Simulation summary

With DD-r2SCANH, we obtain for HgAl$_2$Po$_4$ in I$\bar{4}$, #82 a calculated widest gap near the Fermi level of 1.014 eV and a calculated gap between filled and empty levels of 1.014 eV.